Calculated properties

Tb3ONSe2 (No. 12), vacancy on the oxygen sublattice by r2SCAN with HSE06 band edges (remark: further charges may be stable) → ZPL (h⁺ capture at q = +1) 1.66 eV, structural relaxation energy after a defect of charge +1 captures a hole 0.71 eV, average phonon energy ⟨ħω⟩ for hole trapping at a defect of charge +1 34 meV, lower limit of the Huang-Rhys parameter for hole capture at q = +1 20.9, classical hole capture barrier from the configuration coordinate diagram (initial charge +1) 0.32 eV, E_em (radiative h⁺ capture, initial charge +1) 0.96 eV